First-principles data

| formula | symmetry | system | functional | remark | result |
|---|---|---|---|---|---|
| tantalum(IV) carbide | Fm3̄m, no. 225 | vacancy-mediated Rh diffusion, Ta-site substitutional–vacancy pair, vacancy also on the Ta site | DFT (r2SCAN) | - | Q_Bader(Rh), lowest-energy state 0.57 e; μ(Rh) in the lowest-energy state 0 Bohr magnetons; relaxation volume in the lowest-energy state -3.1 Å³; nearest rhodium-carbon separation in the lowest-energy state 2.17 Å |
| one extra Rh atom in carbon-doped silicon oxide (SiCOH) with a 1:3 methyl-to-Si ratio | - | defect charge 0, ensemble average over cells | DFT (r2SCAN) | the glass is a bond-switching model | atoms-in-molecules charge of Rh at the migration TS 0.13 e; net spin moment at the transition state of migration 1 Bohr magnetons; shortest interatomic distance to Rh at the migration transition state 1.77 Å; E_strain of the glass (transition state of migration) 0.62 eV |
| Nb | Im-3m | Rh migration by the vacancy mechanism, on Nb's site, paired with a vacancy of Nb | DFT (r2SCAN) | - | Bader charge on Rh at the saddle point -1.23 e; transition-state rhodium magnetic moment 0 Bohr magnetons; defect relaxation volume in the saddle-point configuration -11.8 Å³; closest Rh-Nb contact in the saddle-point configuration 2.75 Å |